Simulation summary

amorphous phase of In-Ga-Zn-O with 2:1:1 cation stoichiometry, O atom (bonded to 2 In and 1 Ga at 1.86 to 2.08 Å), defect-free, quenched sample 1 | DFT-r2SCAN (remark: such values missed their lab check; a learned potential made the glass) | ¹⁷O NMR quadrupolar coupling parameter C_Q: 4.33 MHz | electric-field-gradient (EFG) asymmetry η: 0.43
amorphous phase of In-Ga-Zn-O with 3:1:2 cation stoichiometry, O atom (bonded to 2 In and 1 Ga; 2.90 Å from the defect) at an O vacancy holding one H (charge +1; as H on metal; the missing O was bonded to 1 In, 1 Ga and 2 Zn; nearest metals Ga at 1.7 Å, In at 2.2 Å, Zn at 2.9 Å, Zn at 3.0 Å and Zn at 3.0 Å) | HSE06 on r2SCAN geometries (remark: such values missed their lab check; a learned potential made the glass; includes a lasting rearrangement of the glass) | ¹⁷O NMR quadrupolar coupling parameter C_Q: 5.89 MHz
amorphous-phase InGaZnO4, O atom (bonded to 2 Ga and 1 Zn; 3.90 Å from the defect) at interstitial H (charge -1; as H on metal; nearest metals Zn at 1.8 Å, In at 2.0 Å, Ga at 2.8 Å, Ga at 3.1 Å and In at 3.2 Å) | LAK on r2SCAN geometries (remark: such values missed their lab check; a learned potential made the glass; usually not the lowest form at this charge) | ¹⁷O NMR quadrupolar coupling parameter C_Q: 5.58 MHz
amorphous In-Ga oxide (In:Ga = 1:1), O atom (bonded to 1 In and 2 Ga; 2.25 Å from the defect) at interstitial H (charge -1; as H on metal; nearest metals Ga at 1.7 Å, Ga at 2.2 Å, In at 2.3 Å, In at 2.9 Å and Ga at 3.1 Å) | DFT-r2SCAN (remark: such values missed their lab check; a learned potential made the glass; usually not the lowest form at this charge; includes a lasting rearrangement of the glass) | ¹⁷O NMR quadrupolar coupling parameter C_Q: 5.84 MHz | electric-field-gradient (EFG) asymmetry η: 0.46
amorphous InGaO_x (In/Ga = 3/1), O atom (bonded to 3 In at 2.02 to 2.07 Å), defect-free, quenched sample 4 | HSE06 on r2SCAN geometries (remark: such values missed their lab check; a learned potential made the glass) | ¹⁷O NMR quadrupolar coupling parameter C_Q: 6.22 MHz
amorphous-phase In2O3, O atom (bonded to 4 In; 3.28 Å from the defect) at an O vacancy holding two H (charge 0; as two H on metals; the missing O was bonded to 4 In; nearest metals In at 2.1 Å, In at 2.4 Å, In at 2.7 Å, In at 2.8 Å and In at 3.5 Å) | DFT-r2SCAN (remark: such values missed their lab check; a learned potential made the glass; includes a lasting rearrangement of the glass) | ¹⁷O NMR quadrupolar coupling parameter C_Q: -2.18 MHz | electric-field-gradient (EFG) asymmetry η: 0.48
amorphous InGaO_x (In/Ga = 2/1), O atom (bonded to 4 In at 2.08 to 2.40 Å), defect-free, quenched sample 2 | HSE06 on r2SCAN geometries (remark: such values missed their lab check; a learned potential made the glass) | ¹⁷O NMR quadrupolar coupling parameter C_Q: 2.62 MHz
amorphous In-Ga-Zn oxide (In:Ga:Zn = 2:1:2), O atom (bonded to 2 In and 1 Ga; 2.69 Å from the defect) at interstitial H (charge -1; as H on metal; nearest metals Ga at 1.6 Å, Ga at 2.1 Å, Zn at 2.9 Å, Ga at 3.2 Å and Ga at 3.2 Å) | DFT-r2SCAN (remark: such values missed their lab check; a learned potential made the glass; usually not the lowest form at this charge) | ¹⁷O NMR quadrupolar coupling parameter C_Q: 5.66 MHz | electric-field-gradient (EFG) asymmetry η: 0.18
amorphous InZnO_x (In/Zn = 1/3), O atom (bonded to 4 Zn at 1.92 to 2.15 Å), defect-free, quenched sample 3 | HSE06 on r2SCAN geometries (remark: such values missed their lab check; a learned potential made the glass) | ¹⁷O NMR quadrupolar coupling parameter C_Q: 3.40 MHz
amorphous phase of In-Ga-Zn-O with 1:1:4 cation stoichiometry, O atom (bonded to 2 In and 2 Zn at 1.96 to 2.20 Å), defect-free, quenched sample 3 | DFT-r2SCAN (remark: such values missed their lab check; a learned potential made the glass) | ¹⁷O NMR quadrupolar coupling parameter C_Q: -2.58 MHz | electric-field-gradient (EFG) asymmetry η: 0.49
amorphous phase of In-Ga-Zn-O with 3:2:1 cation stoichiometry, O atom (bonded to 1 In and 2 Ga at 1.85 to 2.09 Å), defect-free, quenched sample 1 | DFT-r2SCAN (remark: such values missed their lab check; a learned potential made the glass) | ¹⁷O NMR quadrupolar coupling parameter C_Q: 4.04 MHz | electric-field-gradient (EFG) asymmetry η: 0.42
amorphous-phase Ga2O3, O atom (bonded to 3 Ga at 1.87 to 1.97 Å), defect-free, quenched sample 3 | r2SCAN with semicore states (remark: such values missed their lab check; a learned potential made the glass) | ¹⁷O NMR quadrupolar coupling parameter C_Q: 5.80 MHz
amorphous In-Zn oxide (In:Zn = 1:1), O atom (bonded to 4 In at 2.07 to 2.36 Å), defect-free, quenched sample 4 | r2SCAN with semicore states (remark: such values missed their lab check; a learned potential made the glass) | ¹⁷O NMR quadrupolar coupling parameter C_Q: 2.97 MHz
amorphous phase of In-Ga-Zn-O with 1:3:2 cation stoichiometry, O atom (bonded to 1 In, 1 Ga and 1 Zn; 3.97 Å from the defect) at interstitial H (charge -1; as a hydroxyl; nearest metals Ga at 2.5 Å, Zn at 2.5 Å, Ga at 2.6 Å, In at 3.0 Å and Zn at 3.4 Å) | LAK on r2SCAN geometries (remark: such values missed their lab check; a learned potential made the glass; metals trap two of the electrons, and in HSE06 such forms are almost never as stable as charge +1) | ¹⁷O NMR quadrupolar coupling parameter C_Q: 4.39 MHz
amorphous GaZnO_x (Ga/Zn = 2/1), O atom (bonded to 3 Zn; to 1 Ga and 3 Zn without the defect; 2.87 Å from the defect) at an O vacancy holding one H (charge -1; as H on metal; the missing O was bonded to 2 Ga and 2 Zn; nearest metals Ga at 1.1 Å, Ga at 1.7 Å, Zn at 2.5 Å, Ga at 3.2 Å and Zn at 3.4 Å) | DFT-r2SCAN (remark: such values missed their lab check; a learned potential made the glass; metals trap two of the electrons, and in HSE06 such forms are almost never as stable as charge +1; includes a lasting rearrangement of the glass) | ¹⁷O NMR quadrupolar coupling parameter C_Q: 3.93 MHz | electric-field-gradient (EFG) asymmetry η: 0.09
amorphous phase of In-Ga-Zn-O with 10:1:1 cation stoichiometry, O atom (bonded to 3 In at 2.12 to 2.15 Å), defect-free, quenched sample 4 | r2SCAN with semicore states (remark: such values missed their lab check; a learned potential made the glass) | ¹⁷O NMR quadrupolar coupling parameter C_Q: 5.19 MHz
amorphous phase of In-Ga-Zn-O with 2:3:1 cation stoichiometry, O atom (bonded to 2 In, 1 Ga and 1 Zn at 1.85 to 2.20 Å), defect-free, quenched sample 1 | LAK on r2SCAN geometries (remark: such values missed their lab check; a learned potential made the glass) | ¹⁷O NMR quadrupolar coupling parameter C_Q: -2.71 MHz
amorphous phase of In-Ga-Zn-O with 2:2:1 cation stoichiometry, O atom (bonded to 1 Ga and 2 Zn; 1.62 Å from the defect) at interstitial H (charge -1; as a hydroxyl; nearest metals Ga at 2.4 Å, Zn at 2.6 Å, Zn at 2.6 Å, In at 2.8 Å and Ga at 2.9 Å) | HSE06 on r2SCAN geometries (remark: such values missed their lab check; a learned potential made the glass; it may ionize in a larger cell; metals trap two of the electrons, and in HSE06 such forms are almost never as stable as charge +1) | ¹⁷O NMR quadrupolar coupling parameter C_Q: -3.82 MHz
amorphous Ga-Zn oxide (Ga:Zn = 1:5), O atom (bonded to 1 Ga and 2 Zn; 3.13 Å from the defect) at an O vacancy (charge +2; the missing O was bonded to 1 Ga and 2 Zn; nearest metals Zn at 2.3 Å, Zn at 2.6 Å, Zn at 2.7 Å, Zn at 2.7 Å and Ga at 3.1 Å) | DFT-r2SCAN (remark: such values missed their lab check; a learned potential made the glass; includes a lasting rearrangement of the glass) | ¹⁷O NMR quadrupolar coupling parameter C_Q: 4.65 MHz | electric-field-gradient (EFG) asymmetry η: 0.50
amorphous In-Ga-Zn oxide (In:Ga:Zn = 3:1:1), O atom (bonded to 3 In and 1 Zn; 3.19 Å from the defect) at interstitial H (charge +1; as a hydroxyl; nearest metals In at 2.4 Å, In at 2.8 Å, Zn at 2.8 Å, In at 2.8 Å and In at 2.9 Å) | LAK on r2SCAN geometries (remark: such values missed their lab check; a learned potential made the glass) | ¹⁷O NMR quadrupolar coupling parameter C_Q: -1.99 MHz
amorphous In-Ga oxide (In:Ga = 1:2), O atom (bonded to 2 In and 2 Ga at 1.90 to 2.27 Å), defect-free, quenched sample 2 | LAK on r2SCAN geometries (remark: such values missed their lab check; a learned potential made the glass) | ¹⁷O NMR quadrupolar coupling parameter C_Q: -2.44 MHz
amorphous phase of In-Ga-Zn-O with 1:2:1 cation stoichiometry, O atom (bonded to 1 In and 2 Ga; 3.50 Å from the defect) at an O vacancy (charge +2; the missing O was bonded to 1 In and 2 Ga; nearest metals Ga at 2.0 Å, In at 2.4 Å, Ga at 2.6 Å, Zn at 2.6 Å and In at 3.2 Å) | HSE06 on r2SCAN geometries (remark: such values missed their lab check; a learned potential made the glass; includes a lasting rearrangement of the glass) | ¹⁷O NMR quadrupolar coupling parameter C_Q: 3.95 MHz
amorphous InZnO_x (In/Zn = 2/1), O atom (bonded to 3 In and 1 Zn at 1.96 to 2.41 Å), defect-free, quenched sample 1 | HSE06 on r2SCAN geometries (remark: such values missed their lab check; a learned potential made the glass) | ¹⁷O NMR quadrupolar coupling parameter C_Q: 3.41 MHz
amorphous phase of In-Ga-Zn-O with 5:1:6 cation stoichiometry, O atom (bonded to 4 In; 2.90 Å from the defect) at interstitial H (charge +1; as a hydroxyl; nearest metals Zn at 2.5 Å, Zn at 2.6 Å, In at 2.7 Å, In at 3.0 Å and Zn at 3.3 Å) | DFT-r2SCAN (remark: such values missed their lab check; a learned potential made the glass) | ¹⁷O NMR quadrupolar coupling parameter C_Q: -2.39 MHz | electric-field-gradient (EFG) asymmetry η: 0.72
amorphous InZnO_x (In/Zn = 1/2), O atom (bonded to 1 In and 2 Zn at 1.95 to 2.05 Å), defect-free, quenched sample 2 | r2SCAN with semicore states (remark: such values missed their lab check; a learned potential made the glass) | ¹⁷O NMR quadrupolar coupling parameter C_Q: 2.39 MHz
amorphous phase of In-Ga-Zn-O with 5:1:3 cation stoichiometry, O atom (bonded to 3 In and 1 Zn at 1.90 to 2.29 Å), defect-free, quenched sample 2 | HSE06 on r2SCAN geometries (remark: such values missed their lab check; a learned potential made the glass; the sign means little, as η is near 1) | ¹⁷O NMR quadrupolar coupling parameter C_Q: 2.30 MHz
amorphous phase of In-Ga-Zn-O with 1:3:6 cation stoichiometry, O atom (bonded to 1 In and 3 Zn; 3.49 Å from the defect) at an O vacancy (charge 0; the missing O was bonded to 2 Ga and 2 Zn; nearest metals Ga at 1.4 Å, Ga at 1.6 Å, Zn at 2.1 Å, Zn at 2.5 Å and Zn at 3.3 Å) | DFT-r2SCAN (remark: such values missed their lab check; a learned potential made the glass) | ¹⁷O NMR quadrupolar coupling parameter C_Q: 2.32 MHz | electric-field-gradient (EFG) asymmetry η: 0.86